one-shot HSE06 on r²SCAN+rVV10 orbitals and geometries run on a free-standing (001) film of 4 cation layers cut from monoclinic (P21/c) Hf0.5Zr0.5O2, Hf and Zr in alternate planes, bare (remark: not checked against measurements; the k-mesh can miss a band edge) finished: electron affinity from the bulk band edge for the surface with the higher vacuum level = 2.97 eV, electron affinity from the bulk CBM at the surface with the lower vacuum level = 2.92 eV
one-shot HSE06 on r²SCAN+rVV10 orbitals and geometries run on freestanding HfO₂ membrane with (001) faces and 6 cation layers, derived from the monoclinic P21/c polymorph, with 2 NH3 taken up on each face per 26 Å² cell (remark: not checked against measurements; the lowest empty level may be a vacuum state; sensitive to the arrangement of H; the k-mesh can miss a band edge) finished: χ (mean of both faces) = 0.66 eV, calculated band-gap energy (counting any surface states) = 4.39 eV
HSE06 on r²SCAN+rVV10 geometries run on isolated slab with 8 metal-atom layers built from bulk ferroelectric Pca21 ZrO₂ in the (011) orientation, polar axis c, with 1 × (Cl⁻ added on the positive face and H⁺ added on the negative face) per 38 Å² cell (remark: not checked against measurements; sensitive to the arrangement of H; the k-mesh can miss a band edge) finished: electron affinity from the bulk CBM at the positive polar surface = 4.05 eV, E_vac − E_CBM(bulk) at the negative polar face = 1.26 eV